Simulation summary

According to r2SCAN+rVV10, the reaction O-H* + O-InEt2* → (O)2InEt* + C2H6 (later ligand exchange; following O-H* + InEt3 → O-InEt2* + C2H6; the grafted In is bonded to one O and one OH of the surface) on amorphous SiO2 with 4.1 OH per nm² (1.45 nm² cell) (remark: one patch of a glass that a learned potential made) has a μ_after − μ_before for the surface in this step (per cell, outward component, without any gaseous product) of 0.03 e Å.
According to r2SCAN+rVV10, the etch step Br2(g) → Br (on a further Ge and a further Ge) + Br (on a further H), with the surface's Ge-Ge and Ge-H parted, which frees HBr (the first reaction of Br2 near the Ge-Ge back bond of (*Ge)(*GeH)2GeH) on Ge(110), with one H on each top Ge atom (1.36 nm² cell) has a μ⊥(TS) − μ⊥(initial surface) per cell, positive toward the vacuum of -0.88 e Å, a Hirshfeld charge on the reacting Ge atom at the transition state of 0.00 e and a Δμ⊥ per cell (initial surface → adsorbed products, outward positive) of -0.38 e Å.